{"formula": "gas-phase ligand-exchange reaction PtCl2(CO)2 + BH3 → PtHCl(CO)2 + BH2Cl", "xc": "PBE0-D3(BJ)//ωB97X-D3(BJ)", "remark": "not checked against measurements", "activation enthalpy at 298 K (from separated reactants, singlet path) [kJ/mol]": -29.5}
{"formula": "gas-phase reaction Ir(iPr-amd)(cod) + NH3 → Ir(NH2)(cod) + HiPr-amd", "case": "cod: 1,5-cyclooctadiene, iPr-amd: N,N'-diisopropylacetamidinato", "xc": "ωB97M(2)//PBE0-D3(BJ)", "remark": "not checked against measurements; the saddle lies below the separated products; the barrier from the reactants' complex may be much higher", "activation enthalpy at 298 K (one step, from separated reactants) [kJ/mol]": 12.4}
{"formula": "gas-phase reaction HfMe4 + H2O → HfMe3(OH) + CH4", "xc": "ωB97M(2)//PBE0-D3(BJ)", "remark": "not checked against measurements; a structure keeps a stray imaginary mode; the reactants first form a complex; the barrier from the reactants' complex may be much higher", "activation enthalpy at 298 K (one step, from separated reactants) [kJ/mol]": -10.6}
{"formula": "gas-phase reaction Ba(OtBu)2 → Ba(OH)(OtBu) + Me2C=CH2", "xc": "CCSD(T)//PBE0-D3(BJ)", "remark": "not checked against measurements", "activation enthalpy at 298 K (one step) [kJ/mol]": 256.2}
{"formula": "the gas-phase reaction HfI4 + SiH(OSiH3)3 → HfHI3 + SiI(OSiH3)3", "case": "second reactant: a molecular model of a hydride; surface modeled: silica", "xc": "ωB97M-V//ωB97X-D3(BJ)", "remark": "not checked against measurements; the saddle lies below the separated products; another of the model's groups binds in the highest saddle, which may lie too low", "activation enthalpy at 298 K (from separated reactants, singlet path) [kJ/mol]": 52.4}
{"formula": "the gas-phase protolysis TiBr4 + HCl → TiBr3Cl + HBr", "xc": "CCSD(T)//ωB97X-D3(BJ)", "remark": "the same calculation in ωB97M-V missed its lab check on activation energies; its basis overbinds saddles with such heavy atoms, so the barrier is probably too low", "activation enthalpy at 298 K (from separated reactants, singlet path) [kJ/mol]": 60.3}
{"formula": "gas-phase reaction AlMe2(OEt) → AlHMe2 + MeCHO", "xc": "CCSD(T)//PBE0-D3(BJ)", "remark": "not checked against measurements; the saddle lies below the separated products", "activation enthalpy at 298 K (one step) [kJ/mol]": 160.5}
{"formula": "gas-phase reaction SbH2(NHtBu) → SbH2(NH2) + Me2C=CH2", "xc": "PBE0-D3(BJ)", "remark": "not checked against measurements", "activation enthalpy at 298 K (one step) [kJ/mol]": 259.5, "activation entropy at 298 K and 1 bar (one step) [J/(mol K)]": 8}